First-principles data

Calculations on a substitutional Bi impurity at the Te site (next to 3 Ba, 2 Ca and 1 Sr) in Ba2SrCaTe4 [No. 10] (sublattice concentration 1/16) with DFT-PBEsol yield a substitution energy of 2.7 eV.
Calculations on a substitutional Ta impurity at the Mg site in MgCu2SiS4 [No. 31] (sublattice concentration 1/4) with PET-OMat-S (machine-learned potential) yield a substitution energy of 4.0 eV.
With vdW-DF2, we obtain for a substitutional Bi impurity at the Ti site in ZrTiSe4 [No. 10] (sublattice concentration 1/4) (remark: doubtful: it includes the strain energy of another functional's geometry) a substitution energy of 3.0 eV.
With DFT-HSE06, we obtain for a substitutional Si impurity at the As site in InGa3P3As [No. 160] (sublattice concentration 1/4) (remark: doubtful: it includes the strain energy of another functional's geometry) a substitution energy of 1.6 eV.
Calculations on a substitutional Br impurity at the Te site (site 2 of 4) in Cd5Hg3Se2Te6 [No. 25] (sublattice concentration 1/12) with vdW-DF3-opt2 (remark: doubtful) yield a substitution energy of -0.4 eV.
With vdW-DF2, we obtain for Nb substituting for V in V3Ni [Pm-3n] (1 in 24) (remark: doubtful: it includes the strain energy of another functional's geometry) a substitution energy of 0.3 eV.
Calculations on a substitutional Cd impurity at the Ag site in AgHg2AlS4 [No. 121] (sublattice concentration 1/5) with DFT-HSE06 (remark: doubtful: it includes the strain energy of another functional's geometry) yield a substitution energy of 0.2 eV.
Calculations on a substitutional Au impurity at the In site in Pd3In [No. 221] (sublattice concentration 1/8) with DFT-PBEsol yield a substitution energy of 1.7 eV.
With DFT-PBEsol, we obtain for Sb substituting for Ge in Mn3GeC [R-3m] (1 in 7) a substitution energy of 0.5 eV.
Calculations on a substitutional Bi impurity at the Te site in Li8N2Te [No. 109] (sublattice concentration 1/4) with PET-OMat-S+D3(BJ) (machine-learned potential) yield a substitution energy of 1.6 eV.
Calculations on a substitutional Cu impurity at the Zn site in Mg6IrZn [No. 139] (sublattice concentration 1/9) with optB88-vdW (remark: doubtful: it includes the strain energy of another functional's geometry) yield a substitution energy of -0.1 eV.
With DFT-HSE06, we obtain for Sn substituting for Sb (site 3 of 3) in Ga6AlAsSb6 [Imm2] (1 in 12) a substitution energy of 1.2 eV.
Calculations on a substitutional Ga impurity at the Pt site in ZrPt2Ag [No. 139] (sublattice concentration 1/16) with PET-OMAD-S (machine-learned potential) yield a substitution energy of 1.2 eV.
With DFT-HSE06, we obtain for a substitutional Na impurity at the Pb site (next to 6 Se) in Pb5Se2Te3 [No. 12] (sublattice concentration 1/15) (remark: doubtful: it includes the strain energy of another functional's geometry) a substitution energy of -0.4 eV.
Calculations on a substitutional Sn impurity at the In site in InAl5N5As [No. 156] (sublattice concentration 1/4) with DFT-HSE06 yield a substitution energy of 0.5 eV.
With DFT-r2SCAN, we obtain for a substitutional Sb impurity at the Sn site (next to 3 Ge and 1 Sn) in Sn3Ge3Si2 [No. 6] (sublattice concentration 1/12) a substitution energy of 0.5 eV.
Calculations on a substitutional Co impurity at the Ti site in A15 Ti3Ir (sublattice concentration 1/24) with DFT-PBEsol yield a substitution energy of -0.2 eV.
Calculations on a substitutional Fe impurity at the Mo site in TiMo2TaS8 [No. 187] (sublattice concentration 1/6) with r²SCAN+rVV10 yield a substitution energy of 3.3 eV.
With r²SCAN+rVV10, we obtain for a substitutional Pb impurity at the Bi site in MoBiF6 [No. 148] (sublattice concentration 1/4) a substitution energy of -0.4 eV.
Calculations on Cd substituting for Li (site 3 of 3) in Li2NbO3 [C2/m] (1 in 12) with r²SCAN+D3(BJ)-ATM (remark: doubtful: it includes the strain energy of another functional's geometry) yield a substitution energy of 4.2 eV.
Calculations on a substitutional In impurity at the Pd site (site 1 of 3) in Ca2Pd4ZnGe3 [No. 115] (sublattice concentration 1/16) with DFT-PBEsol yield a substitution energy of 1.0 eV.
Calculations on a substitutional Ge impurity at the Bi site (site 1 of 2) in KNaMg2Bi2 [No. 99] (sublattice concentration 1/8) with DFT-r2SCAN yield a substitution energy of 1.4 eV.
Calculations on a substitutional O impurity at the N site in barium nitride hydride (Ba2NH) [No. 160] (sublattice concentration 1/7) with DFT-r2SCAN yield a substitution energy of -3.4 eV.
Calculations on As substituting for N in Ba3NF3 [P21/m] (1 in 4) with r²SCAN+D3(BJ) yield a substitution energy of -0.4 eV.
Calculations on a substitutional In impurity at the Si site (next to 4 Ni) in VNiSi [No. 156] (sublattice concentration 1/12) with r²SCAN+rVV10 (remark: doubtful: it includes the strain energy of another functional's geometry) yield a substitution energy of 1.4 eV.
With mBEEF, we obtain for a substitutional Sn impurity at the Cu site (site 1 of 2) in copper selenophosphate (Cu3PSe4) [No. 31] (sublattice concentration 1/12) (remark: doubtful: it includes the strain energy of another functional's geometry) a substitution energy of 1.5 eV.
Calculations on a substitutional Pb impurity at the In site in La7In [No. 225] (sublattice concentration 1/4) with DFT-r2SCAN yield a substitution energy of -0.3 eV.
Calculations on Ru substituting for Hf (6-fold site) in Hf3Ge2 [P4/mbm] (1 in 18) with OFR2 (remark: doubtful: it includes the strain energy of another functional's geometry) yield a substitution energy of 1.6 eV.
With MACE-MPA-0 (machine-learned potential), we obtain for a substitutional Nb impurity at the Ti site in C15 TiCo2 (sublattice concentration 1/8) a substitution energy of 0.5 eV.
Calculations on a substitutional N impurity at the O site (6-fold site) in antiferrodistortive STO (sublattice concentration 1/24) with DFT-PBEsol yield a substitution energy of 5.3 eV.
With MACE-MPA-0 (machine-learned potential), we obtain for a substitutional Zn impurity at the Al site in Pt4Pd3Al [No. 12] (sublattice concentration 1/4) a substitution energy of 1.4 eV.
Calculations on a substitutional Fe impurity at the Al site in RuCu3Al8 [No. 221] (sublattice concentration 1/32) with DFT-PBEsol yield a substitution energy of 1.5 eV.